Computed values

Task: estimate the r2SCAN meta-GGA result for InP:Hf (F-43m, N_Hf = 6.1×10²⁰ cm⁻³, 3.12% of In sites) (neutral dopants in a periodic supercell, lattice constants fixed at the undoped r2SCAN+rVV10 values, without SOC) (remark: not checked against measurements; dopant states pin the Fermi level, so the carrier count is an estimate).
Answer: CBM weight on Hf 0.3 % and conduction band edge spin splitting (minority minus majority) 0.010 eV